[rev-vdW-DF2] Ir(cod)Cp adsorbed on Ir(211) precovered with 7.7 CO per nm², 1.82 nm² cell, cod: 1,5-cyclooctadiene: shortest C–Ir bond length between adsorbate and surface = 2.22 Å, max. Ir-C bond length (adsorbate) = 2.45 Å, max. C-C bond length (adsorbate) = 1.54 Å